## BaP4O11 (space group P21/c)
r2SCAN meta-GGA results
remark: without LO-TO splitting
highest zone-center phonon frequency: 1375 cm⁻¹

## AgHg2BSe4 (space group I-4), electrons
r²SCAN+SOC results
remark: The undoped crystal's own electrons and holes change the coefficient by 10 μV/K or more up to 10¹⁸ per cm³ at 600 K and up to 10¹⁹ at 900 K, and the second set's often at heavier doping and lower temperature too. Those values hang on the gap, and on giving electrons and holes the same relaxation time. r2SCAN usually makes a gap too narrow. HSE06 gives these bands a gap of 0.59 eV
highest power factor over relaxation time (with a coefficient of at least 100 microvolt per K, 600 K): 2.0 ×10¹⁰ W/(m K² s)

## Na₃Cd₂SbO₆ (space group No. 12)
r2SCAN meta-GGA results
rms displacement along one axis at 298 K (Na): 0.114 Å
rms displacement along one axis at 298 K (Cd): 0.079 Å
rms displacement along one axis at 298 K (Sb): 0.063 Å
rms displacement along one axis at 298 K (O): 0.081 Å

## β-K2CO3 (space group C2/c), electrons
HSE06+SOC results
Seebeck coefficient at 900 K (doping 1e+18 per cm³): -569 μV/K
Seebeck coefficient at 900 K (doping 1e+19 per cm³): -372 μV/K
Seebeck coefficient at 900 K (doping 1e+20 per cm³): -184 μV/K